DFT results

[HISS] Si-centred dangling bond with O₂Si back-bonds near the interface of SiO2 on Si(001), model #2, 0.9 Å into the amorphous SiO2 from interface 1, total charge 0, reaction: Si-H + H2S → Si-SH + H2 (remark: one path at one site in one model; not checked against measurements): activation energy of the forward reaction = 1.97 eV, reverse reaction barrier = 1.55 eV, energy difference between final and initial states, E_f − Ei = 0.43 eV